DFT results

Calculations on K2LiCoH6 (P-3m1, #164) with r2SCAN yield a band gap temperature coefficient near 300 K at fixed lattice (r2SCAN phonons) of -0.916 meV/K.

Calculations on CaPbSe2 (R-3m) with r2SCAN yield a band gap temperature coefficient near 300 K at fixed lattice (r2SCAN phonons) of -0.325 meV/K.

Calculations on Ag2ZnSnS4 (I-4) with r2SCAN yield a band gap temperature coefficient near 300 K at fixed lattice (r2SCAN phonons) of -0.09 meV/K.